[PBE+U] monoclinic Sr2Cr2Ti4O13 [C2/m]: magnetic moment = 0.00 μB per atom
[GGA-PBEsol] monoclinic NiAgCu2 [P21/m], (010) biaxial strain, ε = -3%: volume per atom = 12.2 A^3/atom
[SevenNet-l3i5+D3(BJ) (machine-learned potential)] Al5P2As2Sb [Imm2]: Debye temperature ΘD from the average sound velocity = 352.8 K
[r2SCAN meta-GGA] tetragonal Ca2In3As3 [P4mm]: density of states within about 0.2 eV of the Fermi energy = 0.258 states/eV per atom